Q: What does DFT-r2SCAN give for AsIn4NSb2 in Cm?
A: The density of states within about 0.4 eV of the Fermi level is 0.126 states/eV per atom and the highest zone-centre vibration of the computed cell is 495.2 cm⁻¹.

Task: estimate the DFT-r2SCAN result for MoSSe in Pnma.
Answer: density of states within about 0.4 eV of the Fermi level 0.393 states/eV per atom

Q: What does WC give for Al6Co2IrTi3 in Cmmm?
A: The density of states within about 0.4 eV of the Fermi level is 0.712 states/eV per atom.

Task: estimate the DFT-PBEsol result for Ni3PdW in Cm.
Answer: density of states within about 0.4 eV of the Fermi level 0.941 states/eV per atom, shear modulus (Hill average) 98.43 GPa, Young's modulus (Hill average) 261.7 GPa, highest zone-centre vibration of the computed cell 261.0 cm⁻¹, energy of mixing from WPd4 and WNi4 in the I4/m structure 37.27 meV/atom and Poisson's ratio (Hill average) 0.329

Task: estimate the DFT-r2SCAN result for SrIrCd2 in Cm.
Answer: density of states within about 0.4 eV of the Fermi level 0.488 states/eV per atom and highest zone-centre vibration of the computed cell 179.7 cm⁻¹

Task: estimate the BEEF-vdW result for HfN2Ta2Zr in Imma.
Answer: density of states within about 0.4 eV of the Fermi level 0.474 states/eV per atom and energy of mixing from ZrTaN and HfTaN in the P4/nmm structure 1.552 meV/atom

Task: estimate the mBEEF result for BaCo2O6 in P-31m.
Answer: density of states within about 0.4 eV of the Fermi level 0.384 states/eV per atom, spin polarisation near the Fermi level -96.33 % and largest spin moment on one atom 0.879 μB

Task: estimate the DFT (LDA) result for CHf2Zr in C2/m.
Answer: density of states within about 0.4 eV of the Fermi level 0.853 states/eV per atom

Task: estimate the TM result for CSi3Sn in Cm.
Answer: density of states within about 0.4 eV of the Fermi level 0.124 states/eV per atom

Task: estimate the vdW-DF3-opt1 result for W2Nb2Ge3Si5 in P4mm.
Answer: density of states within about 0.4 eV of the Fermi level 0.275 states/eV per atom

Task: estimate the TPSS result for AlAsIn3NP2 in Pm.
Answer: density of states within about 0.4 eV of the Fermi level 0.076 states/eV per atom

Q: What does DFT-PBEsol give for Hf3N in P6322?
A: The density of states within about 0.4 eV of the Fermi level is 0.546 states/eV per atom, the shear modulus (Hill average) is 83.33 GPa, the Young's modulus (Hill average) is 213.6 GPa, the elastic constant C11 is 269.7 GPa, the elastic constant C12 is 116.7 GPa and the elastic constant C13 is 99.36 GPa.